Simulation summary

Formula	Case	Functional	Remark	Molecular adsorption energy (negative if bound) [eV]
a-SiO₂ (4.1 OH/nm²)	tricarbonyl(trimethylenemethane)ruthenium adsorbed on a full inhibitor layer of CF3COOH (bound by CF3COOH + OH* → C2O2F3* + H2O; 3.4 per nm²), less one molecule per cell,, 1.45 nm² supercell	optB88-vdW//r²SCAN+rVV10	not checked against measurements; one patch of a glass that a learned potential made; the slab has a lower form	-0.80